DFT results

Compound & Symmetry & System & Functional & E(ε) − E(0) [meV atom⁻¹] & Mean in-plane stress (negative in compression) [GPa] \\
\hline
AlGaTe3 & Cc & +2% biaxial strain in the (100) plane & GGA-PBEsol & 4.335 & 1.038 \\